{"formula": "Ir2Mg2Zn3", "sg": "C2/m", "xc": "DFT-r2SCAN", "mean imaginary dielectric constant ε₂ due to interband transitions at wavelengths of 800 to 2500 nm": 28}
{"formula": "Ti3Ni2Pd", "sg": "P4/mmm", "xc": "DFT-r2SCAN", "L*": 71, "a* value": 3, "CIE b*": -3, "CIELAB chroma C*": 4}
{"formula": "SrNiPdGa", "sg": "R3m", "xc": "DFT-r2SCAN", "V/N [Å^3/atom]": 20.8}
{"formula": "Br3Ni", "sg": "R-3", "xc": "DFT-HSE06", "magnitude of the largest Ni magnetic moment within atomic spheres [μ_B]": 1.40}
{"formula": "Ni2O8P2Sr", "sg": "P-1", "xc": "DFT-HSE06", "magnitude of the largest Ni magnetic moment within atomic spheres [μ_B]": 1.72}
{"formula": "CoGa3Ti12", "sg": "Pmm2", "xc": "DFT-r2SCAN", "Ti 3d electron count per atom (filled states)": 3.0, "centre of gravity of the occupied Ti 3d states with respect to the Fermi energy [eV]": -1.32, "Co 3d electron count per atom (filled states)": 7.7, "centre of gravity of the occupied Co 3d states with respect to the Fermi energy [eV]": -2.16, "Ga 4s electron count per atom (filled states)": 1.2, "centre of gravity of the occupied Ga 4s states with respect to the Fermi energy [eV]": -7.01}
{"formula": "Sr2ZnSnSe5", "sg": "Cmc21", "xc": "r2SCAN+rVV10 shifted to the HSE06 gap", "theoretical offset of the absorption onset above the band gap [eV]": 0.06, "direct absorption onset at α = 10 μm⁻¹ [eV]": 2.13, "direct optical absorption coefficient α at λ = 589 nm [per μm]": 9.5, "theoretical maximum power conversion efficiency of a 0.5 μm thick solar cell from direct absorption [%]": 18.3}
{"formula": "Cl6Cs3Ru", "sg": "C2/m", "xc": "r2SCAN+rVV10", "Bader volume averaged over Cs sites [Å³]": 39.0, "Bader volume averaged over Ru sites [Å³]": 13.4, "Bader volume averaged over Cl sites [Å³]": 32.5}
{"formula": "Er3Ni6Si2", "sg": "Im-3m", "xc": "DFT-r2SCAN", "L*": 85, "a* value": -5, "CIE b*": 13, "CIELAB chroma C*": 14}
{"formula": "Rb2BeI4", "sg": "P21/m", "xc": "r2SCAN+rVV10", "shortest Be–I distance [Å]": 2.41, "shortest Rb–I distance [Å]": 3.56}
{"formula": "Au4In2SbSn", "sg": "Fmmm", "xc": "DFT-r2SCAN", "unscreened Drude plasma energy [eV]": 8.20, "smallest principal Drude plasma energy ħω_p [eV]": 7.99, "energy of the lowest-lying plasmon [eV]": 9.94, "Q_LSP (−ε′/ε″) at 633 nm": 1.0, "solar-weighted absorptance of an optically thick sample [%]": 16, "light transmittance τ_v of a 10 nm layer [%]": 15}
{"formula": "P3Rh6SiSr", "sg": "P-6m2", "xc": "DFT-r2SCAN", "imaginary part of the interband dielectric function at 3 eV": 15, "imaginary part of the interband dielectric function at 5 eV": 8.4}
{"formula": "GaYZn2", "sg": "P63/mmc", "xc": "DFT-r2SCAN", "mean imaginary dielectric constant ε₂ due to interband transitions at wavelengths of 800 to 2500 nm": 29}
{"formula": "BiCs2In7", "sg": "P-4m2", "xc": "DFT-r2SCAN", "theoretical band gap [eV]": 0.00}
{"formula": "Nb3Ru5", "sg": "Cmmm", "xc": "DFT-r2SCAN", "imaginary part of the interband dielectric function at 0.5 eV": 57, "imaginary part of the interband dielectric function at 0.75 eV": 48, "imaginary part of the interband dielectric function at 1 eV": 49, "imaginary part of the interband dielectric function at 1.25 eV": 39, "imaginary part of the interband dielectric function at 1.5 eV": 36, "imaginary part of the interband dielectric function at 2 eV": 36}
{"formula": "Ca2YIn9", "sg": "P4/mmm", "xc": "DFT-r2SCAN", "formation energy from the elements [eV atom⁻¹]": -0.45}
{"formula": "HfTa2Sb", "sg": "Cmcm", "xc": "DFT-r2SCAN", "electronic density of states at the Fermi level N(E_F) [per eV per atom]": 0.47}
{"formula": "AuS2Sc", "sg": "R3m", "xc": "DFT-r2SCAN", "hull distance [meV/atom]": 162, "cohesive energy E_c [eV atom⁻¹]": 4.59, "crystallographic density D_x [g cm⁻³]": 6.18, "formation energy per atom including spin-orbit coupling [eV atom⁻¹]": -1.239}
{"formula": "Ag3BaGa2", "sg": "P6/mmm", "xc": "DFT-r2SCAN", "L*": 87, "a* value": 0.00, "CIE b*": 2, "CIELAB chroma C*": 2}
{"formula": "CsRhTe2", "sg": "R-3m", "xc": "r2SCAN+rVV10", "theoretical E_g (direct) [eV]": 0.86, "theoretical band gap with SOC [eV]": 0.59}
{"formula": "TiGe2", "sg": "P6222", "xc": "DFT-r2SCAN", "smallest germanium–germanium separation d_min [Å]": 2.67, "shortest Ti–Ge distance [Å]": 2.67}
{"formula": "WPt2Ge3", "sg": "Pmc21", "xc": "DFT-r2SCAN", "mean imaginary dielectric constant ε₂ due to interband transitions at wavelengths of 800 to 2500 nm": 15}
{"formula": "WMnB", "sg": "Pmma", "xc": "DFT-r2SCAN", "stiffness matrix element C44 [GPa]": 224, "stiffness matrix element C55 [GPa]": 189, "stiffness matrix element C66 [GPa]": 229}
{"formula": "Au5F21Y2", "sg": "P2/c", "xc": "DFT-r2SCAN", "electron effective mass along a direction 5° from the reciprocal axis c* [m0]": 3.5, "electron effective mass at 5° from the a axis [m0]": 13, "electron effective mass along b [m0]": 34}